| crystal | symmetry | system | functional | remark | result |
|---|---|---|---|---|---|
| CdZnO2 | Cm | -4.5% biaxial strain in the (001) plane | r2SCAN meta-GGA | doubtful | strain energy E_s 23.34 meV per atom |
| Zn₂SSe | Pmn2₁, No. 31 | +0.8% biaxial strain in the (010) plane | r2SCAN meta-GGA | - | strain energy E_s 1.086 meV per atom; average in-plane stress (σ_xx + σ_yy)/2 (tensile > 0) 1.020 GPa |
| NaCuO | I4/mmm | -3.6% biaxial strain in the (001) plane, other dimensions held | RPBE | - | strain energy E_s 16.83 meV per atom; average in-plane stress (σ_xx + σ_yy)/2 (tensile > 0) -4.936 GPa |
| stannite ZnCu₂GeTe₄ | - | +1% biaxial strain in the (100) plane | DFT (PBE) | - | strain energy E_s 1.048 meV per atom; average in-plane stress (σ_xx + σ_yy)/2 (tensile > 0) 0.617 GPa |
| NaBaZrBiO6 | F-43m | +1% biaxial strain in the (001) plane | PET-OMat-S (machine-learned potential) | - | strain energy E_s 2.728 meV per atom; average in-plane stress (σ_xx + σ_yy)/2 (tensile > 0) 2.858 GPa |
| CoReP | Pnma, No. 62 | +1.12% shear strain between [010] and [100] | CHGNet 0.3.0 (machine-learned potential) | doubtful: it relaxed to a cell whose proportions differ from the given one's by over 8% | strain energy E_s -0.032 meV per atom; stress in shear -0.049 GPa |
| Nb₂O₅ | Cmmm, No. 65 | +2.4% uniaxial strain along [100], other dimensions held | DFT (PBE) | - | strain energy E_s 7.922 meV per atom; stress along the uniaxial loading direction (positive for tension) 7.335 GPa |
| cubic WO₃ | - | +1% biaxial strain in the (001) plane | r2SCAN meta-GGA | - | strain energy E_s 5.512 meV per atom; average in-plane stress (σ_xx + σ_yy)/2 (tensile > 0) 6.667 GPa |
| Zn₂NCl | R3m, No. 160 | +2% biaxial strain in the (0001) plane, other dimensions held | PBE+D3 | - | strain energy E_s 7.905 meV per atom; average in-plane stress (σ_xx + σ_yy)/2 (tensile > 0) 3.708 GPa |
| ZrHfO₄ | P4̄m2, No. 115 | +1% uniaxial strain along [001] | DFT (PBE) | - | strain energy E_s 0.729 meV per atom; stress along the uniaxial loading direction (positive for tension) 2.385 GPa |
| AlGaAsP | Pm, No. 6 | -4.5% uniaxial strain along [010], other dimensions held | PET-MAD-S 1.6 (machine-learned potential) | - | strain energy E_s 20.40 meV per atom; stress along the uniaxial loading direction (positive for tension) -7.011 GPa |
| Ni₂CoSi₆ | Immm, No. 71 | +1.5% biaxial strain in the (001) plane | RPBE | doubtful: it includes the strain energy of another functional's geometry | strain energy E_s -7.248 meV per atom |
| hexagonal La₂O₂S | - | +1.5% biaxial strain in the (0001) plane, other dimensions held | DFT (PBE) | - | strain energy E_s 5.738 meV per atom; average in-plane stress (σ_xx + σ_yy)/2 (tensile > 0) 3.150 GPa |
| ZnMgO₂ | R3̄m, No. 166 | +2% biaxial strain in the (0001) plane | rigid-ion Morse (force field) | - | strain energy E_s 8.111 meV per atom; average in-plane stress (σ_xx + σ_yy)/2 (tensile > 0) 6.774 GPa |
| ZnHgS₂ | P6₃mc, No. 186 | +2.25% uniaxial strain along [1-100], other dimensions held | Stillinger-Weber (force field) | - | strain energy E_s 4.530 meV per atom; stress along the uniaxial loading direction (positive for tension) 2.856 GPa |
| Ni₃PtCo₃Fe | P4mm, No. 99 | -1% uniaxial strain along [001] | EAM (force field) | - | strain energy E_s 0.196 meV per atom; stress along the uniaxial loading direction (positive for tension) -0.534 GPa |
| Hf₂SSe₃ | P3̄m1, No. 164 | +1% biaxial strain in the (0001) plane | PBE+D3(BJ) | - | strain energy E_s 2.037 meV per atom; average in-plane stress (σ_xx + σ_yy)/2 (tensile > 0) 1.429 GPa |
| Mo₄SSe₇ | P3m1, No. 156 | +2% biaxial strain in the (0001) plane | PET-MAD-S 1.6+D3(BJ) (machine-learned potential) | - | strain energy E_s 9.334 meV per atom; average in-plane stress (σ_xx + σ_yy)/2 (tensile > 0) 3.567 GPa |
| SnZn₂GeO₆ | R3, No. 146 | +0.8% biaxial strain in the (10-10) plane | SevenNet-0 (machine-learned potential) | - | strain energy E_s 1.236 meV per atom; average in-plane stress (σ_xx + σ_yy)/2 (tensile > 0) 2.257 GPa |
| skutterudite IrSb₃ | - | +0.8% uniaxial strain along [111] | r2SCAN meta-GGA | - | strain energy E_s 0.797 meV per atom; stress along the uniaxial loading direction (positive for tension) 1.249 GPa |
| ScZr₃ | Pm3̄m, No. 221 | +1.12% shear strain between [110] and [001] | PET-MAD-S 1.6 (machine-learned potential) | - | strain energy E_s 0.284 meV per atom; stress in shear 0.386 GPa |
| LiSb2 | Cmcm | +0.75% biaxial strain in the (100) plane | PET-OMat-S (machine-learned potential) | - | strain energy E_s 0.582 meV per atom; average in-plane stress (σ_xx + σ_yy)/2 (tensile > 0) 0.505 GPa |
| GaInSSe | P6̄m2, No. 187 | +1.5% biaxial strain in the (0001) plane, other dimensions held | PBE+D3(BJ) | - | strain energy E_s 3.576 meV per atom; average in-plane stress (σ_xx + σ_yy)/2 (tensile > 0) 1.463 GPa |
| GeSnS₂Se₂ | - | nanosheet, +1.2% uniaxial strain along a shortest lattice vector | PET-OMAD-S (machine-learned potential) | - | strain energy E_s 0.981 meV per atom; uniaxial membrane stress (negative in compression) 0.688 N/m |